Computed values

Crystal, Functional, Remark, Activation energy including any defect formation (along [1-20]) [eV], Activation energy in the easiest direction minus the bulk's [eV], "Activation energy in the easiest direction minus the bulk's, plus the segregation energy [eV]"
As diffusion along the Σ5 (210)[001] symmetric tilt grain boundary in fcc Cu, RPBE, the same calculation in r2SCAN missed its lab check; may depend on the cell's width, 0.98, -0.61, -1.18